Computed values

[PBEsol] α-copper indium diselenide, lithium substituting for indium (Li_In), 1 in 10: substitution energy = -0.30 eV
[HSE06+D3(BJ)] hexagonal Sb2Te in P-3m1, Lu substituting for Sb (site 1 of 3), 1 in 24: substitution energy = -1.47 eV
[r²SCAN+SOC] Ti3AlC in R-3m, Nb substituting for Al, 1 in 7: substitution energy = 1.75 eV
[PET-OMat-S (machine-learned potential)] Zr4VCN4 in Cm, Ti substituting for Zr (site 4 of 4), 1 in 12: substitution energy = 0.34 eV